Relaxed structures from a DFT study of Sb on B's site at the coherent twin boundary on (111) in BAs (F-43m); a rotation twin

They can include metastable forms, forms that only their symmetry keeps from distorting, and reference structures, such as a clean host or a free molecule. Many lattices were held, and may come from another functional. Learned potentials proposed many of the starting structures, and made any amorphous part.

A periodic cell with the fault and a point defect at one site (144 As, 143 B and 1 Sb atoms), relaxed in r2SCAN:
288
Lattice="10.1538 -5.8623 0 0 11.7246 0 0 0 33.2042" pbc="T T T"
As 5.075 -2.93 2.038
As 8.462 -2.93 2.04
As 0 0 2.043
As 3.383 0 2.043
As 6.765 0.003 2.034
As 10.152 0.001 2.036
As 1.692 2.932 2.044
As 5.075 2.933 2.04
As 8.462 2.932 2.038
As 3.385 5.863 2.036
As 6.772 5.865 2.034
As 1.692 8.794 2.042
B 6.769 -3.905 2.724
B 1.692 -0.976 2.735
B 5.076 -0.977 2.728
B 8.455 -0.972 2.719
B 0.001 1.953 2.734
B 3.382 1.953 2.734
B 6.769 1.958 2.724
B 1.692 4.889 2.727
B 5.083 4.89 2.719
B 8.461 4.886 2.728
B 0 7.815 2.727
B 3.384 7.815 2.727
As 6.767 -3.902 4.792
As 10.153 -3.906 4.807
As 1.691 -0.975 4.808
As 5.076 -0.977 4.798
As 8.45 -0.967 4.784
As 3.384 1.956 4.807
As 6.77 1.96 4.792
As 1.692 4.891 4.795
As 5.087 4.895 4.784
As 8.461 4.886 4.798
As 0 7.812 4.796
As 3.383 7.812 4.796
B 6.768 -1.95 5.49
B 10.135 -1.94 5.462
B 1.692 0.977 5.515
B 5.084 0.98 5.48
B 8.456 0.983 5.483
B 3.402 3.922 5.461
B 6.769 3.912 5.49
B 10.152 3.9 5.481
B 1.692 6.841 5.499
B 5.081 6.845 5.483
B 8.453 6.843 5.481
B 3.385 9.762 5.481
As 10.124 -1.926 7.515
As 5.095 0.978 7.545
As 3.413 3.935 7.515
As 10.145 3.887 7.545
As 8.442 6.84 7.545
As 3.392 9.749 7.545
As 6.769 -1.951 7.565
As 1.692 0.978 7.609
As 8.455 0.985 7.555
As 6.768 3.911 7.566
As 1.692 6.836 7.578
As 5.083 6.847 7.554
B 8.461 -2.934 8.247
B 3.427 -0.033 8.212
B 5.076 2.927 8.247
B 1.691 3.02 8.166
B 10.11 5.829 8.213
B 5.086 -2.935 8.259
B 6.777 0.003 8.258
B 10.14 0.014 8.263
B 8.452 2.928 8.259
B 3.398 5.876 8.263
B 6.76 5.865 8.258
B 1.691 8.796 8.257
As 1.691 3.77 10.029
As 8.469 -2.936 10.343
As 3.64 -0.176 10.263
As 5.067 2.926 10.343
As 9.9 5.69 10.265
As 5.119 -2.951 10.361
As 6.813 0 10.36
As 10.104 0.086 10.364
As 8.421 2.913 10.361
As 3.434 5.948 10.364
As 6.725 5.862 10.36
As 1.691 8.8 10.355
Sb 1.695 1.254 10.982
B 6.786 -1.952 11.054
B 10.093 -1.858 11.052
B 5.141 0.966 11.056
B 8.434 1.013 11.075
B 10.117 3.839 11.068
B 6.752 3.91 11.053
B 3.444 4.005 11.052
B 8.395 6.83 11.055
B 1.692 6.86 11.058
B 5.105 6.874 11.076
B 3.421 9.7 11.068
As 6.778 -1.964 13.13
As 5.08 0.965 13.136
As 8.455 0.973 13.143
As 0.005 3.902 13.126
As 3.379 3.902 13.125
As 6.761 3.899 13.13
As 10.144 3.89 13.144
As 1.692 6.841 13.131
As 5.083 6.835 13.143
As 8.458 6.828 13.136
As 3.395 9.752 13.144
As 1.692 0.93 13.479
B 5.084 -0.988 13.829
B 8.465 -0.987 13.83
B 6.766 1.948 13.836
B 10.151 1.941 13.836
B 1.692 4.882 13.822
B 5.073 4.875 13.829
B 8.454 4.874 13.829
B 3.388 7.803 13.836
B 6.772 7.81 13.836
B 10.121 -3.901 13.891
B 3.417 1.96 13.891
B 1.692 10.67 13.9
As 10.129 -3.903 15.949
As 5.08 -0.987 15.904
As 8.46 -0.985 15.906
As 6.768 1.948 15.91
As 3.409 1.959 15.949
As 1.692 4.878 15.899
As 5.078 4.877 15.906
As 8.458 4.875 15.904
As -0.001 7.803 15.911
As 3.385 7.803 15.911
As 6.77 7.81 15.91
As 1.692 10.699 15.957
B 8.445 -2.929 16.624
B 3.389 -0.014 16.607
B 6.769 -0.007 16.596
B 10.153 -0.012 16.596
B 1.692 2.929 16.604
B 5.093 2.933 16.624
B 8.462 2.922 16.597
B 10.148 5.848 16.607
B 3.385 5.85 16.596
B 6.769 5.855 16.597
B 1.692 8.757 16.631
B 5.076 8.784 16.598
As 8.453 -2.934 18.685
As 3.387 -0.011 18.676
As 6.769 -0.008 18.67
As 1.692 2.926 18.674
As 5.085 2.928 18.686
As 8.462 2.923 18.67
As 0 5.852 18.67
As 3.384 5.852 18.67
As 6.769 5.855 18.67
As 10.151 5.851 18.676
As 1.692 8.771 18.69
As 5.076 8.786 18.67
B 6.763 -1.959 19.368
B 10.152 -1.961 19.364
B 1.692 0.969 19.358
B 5.079 0.97 19.363
B 8.462 0.969 19.358
B 3.386 3.901 19.364
B 6.775 3.904 19.368
B 1.692 6.822 19.371
B 5.076 6.831 19.358
B 8.459 6.832 19.363
B -0.001 9.759 19.365
B 3.384 9.759 19.365
As 6.766 -1.959 21.435
As 1.692 0.97 21.43
As 5.078 0.97 21.433
As 8.462 0.97 21.429
As 0 3.902 21.433
As 3.385 3.902 21.433
As 6.772 3.903 21.435
As 1.692 6.827 21.437
As 5.077 6.832 21.429
As 8.461 6.833 21.433
As -0.001 9.762 21.433
As 3.385 9.763 21.434
B 5.075 -0.983 22.123
B 8.46 -0.983 22.12
B 0 1.947 22.119
B 3.384 1.947 22.119
B 6.77 1.948 22.12
B 1.692 4.876 22.125
B 5.077 4.879 22.12
B 8.463 4.879 22.123
B 0 7.808 22.121
B 3.384 7.808 22.121
B 6.768 7.81 22.12
B 1.692 10.741 22.119
As 5.076 -0.982 24.19
As 8.461 -0.982 24.188
As 0 1.949 24.188
As 3.385 1.949 24.188
As 6.77 1.949 24.188
As 1.692 4.879 24.191
As 5.077 4.88 24.188
As 8.462 4.88 24.19
As 0 7.81 24.189
As 3.385 7.811 24.189
As 6.769 7.811 24.188
As 1.692 10.742 24.188
B 8.461 -2.936 24.877
B 3.384 -0.005 24.878
B 6.769 -0.005 24.878
B 1.692 2.925 24.879
B 5.077 2.926 24.878
B 8.462 2.926 24.878
B 0 5.857 24.879
B 3.385 5.857 24.879
B 6.769 5.857 24.878
B 1.692 8.788 24.878
B 5.077 8.788 24.879
B 0 11.72 24.878
As 8.461 -2.934 26.968
As 3.384 -0.003 26.969
As 6.769 -0.003 26.969
As 1.692 2.927 26.969
As 5.077 2.928 26.969
As 8.461 2.928 26.969
As 0 5.859 26.969
As 3.385 5.859 26.969
As 6.769 5.859 26.969
As 1.692 8.79 26.969
As 5.077 8.79 26.969
As 0 11.721 26.969
B 5.077 -0.98 27.663
B 8.461 -0.98 27.663
B 0 1.951 27.662
B 3.384 1.951 27.662
B 6.769 1.951 27.662
B 1.692 4.882 27.663
B 5.077 4.882 27.663
B 8.461 4.882 27.663
B 0 7.813 27.663
B 3.385 7.813 27.663
B 6.769 7.814 27.662
B 1.692 10.745 27.663
As 5.076 -0.979 29.729
As 8.461 -0.98 29.729
As 0 1.952 29.728
As 3.383 1.952 29.728
As 6.768 1.952 29.728
As 1.692 4.883 29.729
As 5.076 4.883 29.729
As 8.461 4.883 29.729
As -0.001 7.814 29.728
As 3.384 7.814 29.728
As 6.769 7.814 29.728
As 1.692 10.745 29.729
B 6.769 -1.956 30.417
B 1.692 0.975 30.417
B 5.075 0.975 30.416
B 8.461 0.975 30.416
B 0 3.906 30.416
B 3.384 3.906 30.416
B 6.768 3.906 30.417
B 1.692 6.838 30.417
B 5.077 6.838 30.416
B 8.462 6.838 30.416
B 0 9.769 30.417
B 3.384 9.769 30.417
As 8.463 -4.885 32.485
As 3.383 -1.955 32.486
As 6.769 -1.955 32.486
As 1.692 0.976 32.487
As 5.075 0.977 32.485
As 8.461 0.977 32.485
As 0 3.907 32.486
As 3.383 3.907 32.486
As 6.768 3.907 32.486
As 1.692 6.839 32.486
As 5.077 6.839 32.485
As 0 9.77 32.486
B 5.076 -2.931 33.174
B 8.462 -2.932 33.175
B 0 -0.001 33.176
B 3.384 -0.001 33.176
B 6.767 0.001 33.171
B 1.692 2.931 33.177
B 5.075 2.931 33.175
B 8.462 2.931 33.174
B -0.001 5.862 33.172
B 3.384 5.862 33.172
B 6.771 5.863 33.171
B 1.692 8.794 33.176

A periodic cell with the fault and a point defect at one site (144 As, 143 B and 1 Sb atoms), relaxed in r2SCAN:
288
Lattice="10.1538 -5.8623 0 0 11.7246 0 0 0 33.2042" pbc="T T T"
As 5.072 -2.928 2.036
As 8.46 -2.931 2.042
As -0.001 0.002 2.045
As 3.384 0.003 2.044
As 6.768 0.003 2.04
As 10.153 -0.003 2.036
As 1.692 2.932 2.044
As 5.076 2.933 2.044
As 8.461 2.932 2.038
As 3.384 5.863 2.04
As 6.768 5.865 2.038
As 1.69 8.795 2.042
B 6.762 -3.903 2.721
B 1.692 -0.973 2.736
B 5.076 -0.975 2.73
B 8.459 -0.977 2.726
B 10.152 1.948 2.721
B 0.001 1.955 2.736
B 3.384 1.956 2.736
B 6.77 1.958 2.729
B 1.692 4.887 2.73
B 5.079 4.888 2.729
B 8.458 4.886 2.729
B 3.381 7.817 2.726
As 10.151 -3.907 4.808
As 1.69 -0.977 4.808
As 5.076 -0.976 4.8
As 8.455 -0.977 4.794
As 10.15 1.942 4.786
As 3.382 1.955 4.809
As 6.772 1.958 4.798
As 1.691 4.887 4.8
As 5.08 4.888 4.798
As 8.456 4.884 4.797
As 3.379 7.814 4.794
As 6.755 7.823 4.786
B 6.765 -1.954 5.491
B 10.147 -1.948 5.482
B 1.692 0.979 5.516
B 5.084 0.982 5.483
B 8.458 0.972 5.485
B 3.39 3.915 5.483
B 6.767 3.909 5.501
B 10.15 3.887 5.463
B 1.689 6.838 5.491
B 5.069 6.842 5.485
B 8.44 6.85 5.463
B 3.385 9.764 5.483
As 10.142 -1.937 7.547
As 5.098 0.982 7.547
As 3.398 3.927 7.547
As 10.143 3.87 7.517
As 8.422 6.852 7.517
As 3.391 9.755 7.547
As 6.765 -1.954 7.567
As 1.69 0.977 7.609
As 8.457 0.968 7.556
As 6.77 3.911 7.58
As 1.688 6.84 7.566
As 5.065 6.843 7.556
B 8.463 -2.929 8.249
B 3.433 -0.019 8.214
B 1.698 2.985 8.214
B 10.077 5.82 8.167
B 1.693 8.796 8.249
B 6.776 -0.005 8.261
B 10.147 0.008 8.26
B 5.073 2.931 8.258
B 8.455 2.913 8.265
B 3.382 5.874 8.261
B 6.749 5.869 8.265
B 5.078 8.786 8.261
As 9.42 5.441 10.027
As 8.467 -2.936 10.345
As 3.658 -0.131 10.267
As 1.713 3.236 10.267
As 1.689 8.804 10.345
As 6.803 -0.025 10.364
As 10.131 0.039 10.361
As 8.41 2.845 10.366
As 5.069 2.929 10.356
As 3.377 5.908 10.364
As 6.668 5.864 10.366
As 5.098 8.757 10.362
Sb 1.446 0.837 10.986
B 6.772 -1.969 11.056
B 10.128 -1.893 11.057
B 8.444 0.936 11.078
B 5.152 0.982 11.07
B 10.098 3.809 11.054
B 6.749 3.898 11.06
B 3.424 3.974 11.07
B 5.03 6.847 11.078
B 8.346 6.844 11.054
B 1.679 6.853 11.056
B 3.423 9.72 11.057
As 8.469 -4.885 13.128
As 6.781 -1.955 13.132
As 3.396 -1.949 13.139
As 5.098 0.979 13.146
As 8.468 0.976 13.145
As 0.008 3.919 13.138
As 3.395 3.928 13.146
As 6.767 3.909 13.133
As 5.076 6.849 13.145
As 1.695 6.854 13.132
As 0.002 9.781 13.127
As 1.734 1.004 13.482
B 6.779 -3.905 13.831
B 5.09 -0.975 13.831
B 8.467 -0.974 13.838
B 6.781 1.96 13.838
B 1.698 4.899 13.831
B 5.086 4.897 13.839
B 8.463 4.888 13.824
B 0.006 7.827 13.831
B 3.388 7.824 13.838
B 10.131 -3.881 13.893
B 3.452 1.995 13.904
B 1.702 10.718 13.893
As 6.775 -3.901 15.908
As 5.087 -0.973 15.907
As 8.467 -0.973 15.913
As 6.781 1.962 15.913
As 1.7 4.895 15.906
As 5.088 4.894 15.913
As 8.467 4.891 15.901
As 0.007 7.821 15.908
As 3.389 7.822 15.912
As 10.138 -3.887 15.951
As 3.427 1.98 15.96
As 1.7 10.726 15.95
B 5.083 -2.926 16.598
B 8.451 -2.916 16.626
B 0.002 0.003 16.606
B 3.399 0.004 16.609
B 6.777 0.007 16.6
B 1.702 2.945 16.609
B 8.472 2.938 16.598
B 5.109 2.951 16.634
B 0.006 5.868 16.598
B 3.393 5.868 16.6
B 6.779 5.871 16.598
B 1.698 8.781 16.626
As 5.084 -2.925 18.671
As 8.46 -2.921 18.688
As 0.005 0.004 18.677
As 3.396 0.005 18.678
As 6.776 0.006 18.672
As 1.701 2.941 18.678
As 5.097 2.944 18.693
As 8.471 2.938 18.672
As 0.007 5.868 18.671
As 3.392 5.868 18.672
As 6.778 5.869 18.672
As 1.699 8.79 18.687
B 8.467 -4.879 19.366
B 3.392 -1.951 19.365
B 6.771 -1.946 19.369
B 1.7 0.983 19.361
B 5.087 0.984 19.367
B 8.469 0.983 19.36
B 0.005 3.916 19.365
B 3.395 3.916 19.367
B 6.784 3.919 19.372
B 1.699 6.839 19.369
B 5.084 6.845 19.36
B 0.007 9.774 19.366
As 8.467 -4.881 21.435
As 3.392 -1.95 21.435
As 6.773 -1.947 21.437
As 1.699 0.982 21.432
As 5.085 0.982 21.436
As 8.468 0.982 21.431
As 0.006 3.914 21.435
As 3.392 3.914 21.436
As 6.78 3.916 21.439
As 1.699 6.841 21.437
As 5.084 6.844 21.431
As 0.006 9.775 21.435
B 6.774 -3.903 22.122
B 1.698 -0.973 22.121
B 5.082 -0.972 22.125
B 8.467 -0.972 22.122
B 0.006 1.959 22.121
B 3.391 1.959 22.121
B 6.777 1.96 22.123
B 1.699 4.889 22.125
B 5.084 4.891 22.123
B 8.47 4.891 22.127
B 0.006 7.82 22.122
B 3.391 7.82 22.122
As 6.774 -3.904 24.19
As 1.698 -0.973 24.19
As 5.081 -0.973 24.192
As 8.466 -0.973 24.19
As 0.005 1.958 24.19
As 3.389 1.958 24.19
As 6.775 1.958 24.19
As 1.697 4.888 24.192
As 5.082 4.89 24.19
As 8.468 4.89 24.193
As 0.005 7.82 24.19
As 3.39 7.82 24.19
B 5.082 -2.928 24.88
B 8.466 -2.928 24.879
B 0.005 0.004 24.881
B 3.389 0.004 24.88
B 6.774 0.004 24.88
B 1.697 2.934 24.881
B 5.082 2.935 24.879
B 8.467 2.935 24.881
B 0.005 5.866 24.88
B 3.389 5.866 24.88
B 6.774 5.866 24.88
B 1.697 8.797 24.879
As 5.08 -2.928 26.971
As 8.465 -2.928 26.97
As 0.004 0.003 26.971
As 3.388 0.003 26.971
As 6.773 0.003 26.971
As 1.696 2.934 26.971
As 5.08 2.934 26.97
As 8.465 2.934 26.971
As 0.003 5.865 26.971
As 3.388 5.865 26.971
As 6.773 5.865 26.971
As 1.696 8.797 26.97
B 6.773 -3.905 27.664
B 1.696 -0.974 27.664
B 5.08 -0.974 27.664
B 8.465 -0.974 27.664
B 0.004 1.957 27.664
B 3.388 1.957 27.664
B 6.773 1.957 27.664
B 1.696 4.888 27.664
B 5.08 4.888 27.664
B 8.465 4.888 27.664
B 0.004 7.819 27.664
B 3.388 7.819 27.664
As 6.772 -3.906 29.73
As 1.694 -0.975 29.729
As 5.079 -0.975 29.73
As 8.464 -0.975 29.73
As 0.002 1.956 29.73
As 3.387 1.956 29.73
As 6.771 1.956 29.73
As 1.695 4.888 29.73
As 5.079 4.887 29.73
As 8.464 4.887 29.73
As 0.002 7.819 29.73
As 3.386 7.819 29.73
B 8.464 -4.883 30.418
B 3.386 -1.951 30.418
B 6.771 -1.952 30.418
B 1.694 0.979 30.419
B 5.079 0.979 30.418
B 8.464 0.979 30.418
B 0.002 3.91 30.418
B 3.387 3.91 30.418
B 6.771 3.91 30.418
B 1.694 6.842 30.419
B 5.079 6.842 30.418
B 0.002 9.773 30.418
As 8.463 -4.884 32.487
As 3.384 -1.951 32.486
As 6.77 -1.952 32.488
As 1.693 0.979 32.489
As 5.077 0.979 32.488
As 8.462 0.979 32.486
As 0.001 3.909 32.486
As 3.385 3.91 32.488
As 6.77 3.91 32.487
As 1.693 6.841 32.488
As 5.077 6.842 32.487
As 0.001 9.773 32.487
B 5.075 -2.928 33.173
B 8.463 -2.93 33.176
B 0.001 0.002 33.178
B 3.385 0.003 33.178
B 6.769 0.002 33.175
B 1.693 2.933 33.177
B 5.077 2.933 33.177
B 8.462 2.933 33.174
B 0.001 5.862 33.173
B 3.386 5.864 33.175
B 6.77 5.864 33.174
B 1.692 8.797 33.176

A periodic cell with the fault and a point defect at one site (144 As, 143 B and 1 Sb atoms), relaxed in r2SCAN:
288
Lattice="10.1538 -5.8623 0 0 11.7246 0 0 0 33.2042" pbc="T T T"
As 8.461 -2.932 2.042
As -0.001 0.001 2.043
As 3.383 0 2.044
As 6.769 0 2.037
As 10.153 -0.001 2.039
As 1.69 2.93 2.043
As 5.076 2.93 2.041
As 8.464 2.933 2.034
As 3.384 5.858 2.034
As 6.769 5.863 2.038
As 1.693 8.794 2.041
As 5.076 8.792 2.037
B 6.767 -3.907 2.727
B 1.691 -0.975 2.735
B 5.078 -0.979 2.727
B 8.459 -0.977 2.727
B 0 1.954 2.736
B 3.381 1.954 2.734
B 6.775 1.957 2.72
B 1.691 4.885 2.729
B 5.079 4.884 2.724
B 8.461 4.886 2.728
B 0.002 7.815 2.724
B 3.384 7.809 2.72
As 6.764 -3.905 4.796
As 5.079 -0.979 4.795
As 8.456 -0.975 4.796
As 0.001 1.953 4.809
As 3.384 1.954 4.807
As 6.781 1.959 4.784
As 1.691 4.885 4.799
As 5.081 4.884 4.792
As 8.46 4.885 4.799
As 0.002 7.812 4.792
As 3.386 7.803 4.784
As 1.691 10.747 4.807
B 6.768 -1.954 5.499
B 10.146 -1.948 5.481
B 1.691 0.977 5.516
B 5.096 0.986 5.462
B 8.467 0.978 5.484
B 3.39 3.914 5.48
B 6.771 3.907 5.49
B 10.151 3.9 5.481
B 1.693 6.838 5.49
B 5.078 6.833 5.483
B 8.452 6.843 5.481
B 3.386 9.748 5.462
As 10.137 -1.936 7.545
As 5.113 0.989 7.515
As 3.392 3.924 7.544
As 10.143 3.892 7.546
As 8.437 6.844 7.545
As 3.392 9.731 7.516
As 6.765 -1.953 7.578
As 1.692 0.976 7.61
As 8.469 0.978 7.555
As 6.769 3.906 7.566
As 1.692 6.839 7.565
As 5.079 6.83 7.555
B 3.46 -0.045 8.166
B 5.071 2.933 8.247
B 1.683 2.985 8.212
B 10.102 5.842 8.213
B 1.688 8.796 8.247
B 8.462 -2.933 8.257
B 6.786 0.004 8.263
B 8.457 2.922 8.259
B -0.001 5.873 8.259
B 3.389 5.869 8.258
B 6.759 5.856 8.259
B 5.081 8.775 8.264
As 4.108 -0.42 10.03
As 5.067 2.926 10.343
As 1.666 3.242 10.263
As 9.875 5.729 10.265
As 1.691 8.803 10.343
As 8.466 -2.934 10.355
As 6.867 0 10.364
As 8.437 2.894 10.36
As 6.731 5.837 10.361
As 0.002 5.909 10.362
As 3.405 5.901 10.36
As 5.126 8.709 10.364
Sb 1.931 0.843 10.981
B 6.786 -1.964 11.058
B 10.11 -1.887 11.067
B 5.189 0.981 11.052
B 8.504 0.985 11.075
B 6.761 3.893 11.054
B 10.112 3.856 11.055
B 3.407 3.97 11.055
B 5.092 6.798 11.075
B 8.381 6.843 11.068
B 1.701 6.853 11.054
B 3.436 9.67 11.052
As 6.769 -1.954 13.131
As 3.38 -1.946 13.125
As 10.141 -1.935 13.143
As 5.067 0.976 13.125
As 8.458 0.985 13.142
As 3.374 3.918 13.136
As 6.755 3.906 13.13
As 10.141 3.912 13.136
As 5.068 6.837 13.142
As 8.438 6.84 13.144
As 1.687 6.852 13.13
As 1.65 1.002 13.479
B 5.073 -0.976 13.821
B 8.45 -0.967 13.836
B 6.756 1.957 13.829
B 10.148 1.96 13.835
B 1.684 4.898 13.829
B 5.068 4.887 13.836
B 8.446 4.885 13.829
B 3.375 7.825 13.829
B 6.754 7.821 13.836
B 10.084 -3.868 13.899
B 3.405 1.98 13.89
B 1.68 10.717 13.89
As 6.756 -3.901 15.911
As 5.07 -0.974 15.898
As 8.449 -0.969 15.911
As 3.4 1.973 15.947
As 6.761 1.96 15.906
As 10.147 1.959 15.909
As 1.683 4.894 15.904
As 5.07 4.889 15.91
As 8.449 4.888 15.904
As 3.376 7.819 15.906
As 1.683 10.724 15.948
As 10.111 -3.883 15.956
B 8.429 -2.912 16.631
B 3.381 0.002 16.603
B 6.758 0.007 16.596
B 10.144 0.005 16.598
B 1.682 2.943 16.606
B 5.085 2.945 16.624
B 8.453 2.935 16.596
B 3.377 5.866 16.597
B 6.76 5.868 16.598
B 10.138 5.865 16.605
B 1.684 8.779 16.623
B 5.065 8.799 16.596
As 5.066 -2.925 18.67
As 8.44 -2.919 18.69
As 3.379 0.004 18.673
As 6.759 0.006 18.669
As 10.146 0.005 18.67
As 1.682 2.94 18.676
As 5.076 2.941 18.685
As 8.454 2.936 18.669
As 3.376 5.867 18.67
As 6.761 5.868 18.671
As 10.141 5.867 18.675
As 1.684 8.789 18.685
B 8.45 -4.879 19.365
B 6.752 -1.944 19.37
B 10.142 -1.947 19.364
B 1.683 0.982 19.358
B 5.07 0.983 19.364
B 8.452 0.982 19.358
B 3.377 3.915 19.363
B 6.766 3.916 19.367
B 10.145 3.911 19.363
B 1.684 6.838 19.368
B 5.068 6.845 19.359
B 3.375 9.774 19.364
As 8.453 -4.88 21.433
As 3.377 -1.949 21.433
As 6.757 -1.946 21.437
As 10.145 -1.948 21.433
As 1.685 0.982 21.429
As 5.07 0.982 21.433
As 8.454 0.982 21.429
As 3.377 3.914 21.433
As 6.765 3.915 21.434
As 10.146 3.913 21.432
As 1.685 6.841 21.435
As 5.069 6.845 21.43
B 6.76 -3.903 22.12
B 10.146 -3.903 22.119
B 1.684 -0.972 22.119
B 5.067 -0.971 22.125
B 8.452 -0.971 22.12
B 3.377 1.959 22.119
B 6.763 1.959 22.12
B 10.146 1.958 22.119
B 1.685 4.889 22.123
B 5.07 4.891 22.12
B 8.455 4.891 22.123
B 3.377 7.821 22.12
As 6.762 -3.904 24.188
As 10.148 -3.904 24.188
As 1.686 -0.973 24.188
As 5.069 -0.972 24.191
As 8.455 -0.972 24.188
As 3.378 1.958 24.188
As 6.763 1.958 24.188
As 10.147 1.958 24.188
As 1.686 4.889 24.189
As 5.071 4.89 24.188
As 8.455 4.89 24.19
As 3.378 7.821 24.188
B 10.147 -5.858 24.878
B 5.07 -2.927 24.879
B 8.455 -2.927 24.877
B 3.377 0.004 24.879
B 6.762 0.004 24.878
B 10.147 0.004 24.878
B 1.686 2.935 24.879
B 5.07 2.935 24.877
B 8.455 2.935 24.878
B 3.378 5.866 24.878
B 6.763 5.867 24.879
B 1.685 8.798 24.878
As 10.149 -5.859 26.969
As 5.072 -2.928 26.97
As 8.456 -2.928 26.968
As 3.379 0.003 26.969
As 6.764 0.003 26.969
As 10.149 0.003 26.968
As 1.687 2.934 26.969
As 5.072 2.934 26.968
As 8.457 2.934 26.969
As 3.38 5.866 26.968
As 6.764 5.865 26.969
As 1.687 8.797 26.969
B 6.765 -3.905 27.662
B 10.149 -3.905 27.662
B 1.688 -0.974 27.663
B 5.072 -0.974 27.663
B 8.457 -0.974 27.662
B 3.38 1.957 27.662
B 6.764 1.957 27.662
B 10.149 1.957 27.662
B 1.688 4.889 27.662
B 5.072 4.888 27.662
B 8.457 4.889 27.663
B 3.38 7.82 27.663
As 6.766 -3.906 29.728
As 10.151 -3.906 29.728
As 1.69 -0.975 29.728
As 5.074 -0.975 29.728
As 8.458 -0.975 29.728
As 3.382 1.956 29.728
As 6.766 1.956 29.728
As 10.151 1.957 29.728
As 1.689 4.887 29.728
As 5.073 4.887 29.728
As 8.459 4.887 29.729
As 3.381 7.819 29.728
B 8.459 -4.883 30.417
B 3.382 -1.952 30.417
B 6.767 -1.952 30.417
B 10.151 -1.952 30.416
B 1.69 0.979 30.417
B 5.074 0.979 30.417
B 8.459 0.979 30.416
B 3.381 3.909 30.416
B 6.766 3.91 30.416
B 10.152 3.911 30.416
B 1.689 6.842 30.417
B 5.074 6.841 30.416
As 8.46 -4.884 32.486
As 3.383 -1.953 32.486
As 6.768 -1.954 32.486
As 10.152 -1.954 32.486
As 1.69 0.978 32.487
As 5.074 0.977 32.486
As 8.46 0.978 32.485
As 3.382 3.907 32.485
As 6.767 3.909 32.486
As 1.69 6.84 32.486
As 5.075 6.84 32.484
As -0.001 9.772 32.485
B 10.152 -5.861 33.177
B 5.076 -2.931 33.173
B 8.461 -2.931 33.176
B 3.383 0.001 33.177
B 6.768 0.001 33.173
B 10.152 0 33.174
B 1.69 2.931 33.176
B 5.074 2.931 33.175
B 8.462 2.933 33.171
B 3.383 5.861 33.171
B 6.768 5.864 33.173
B 1.691 8.796 33.175
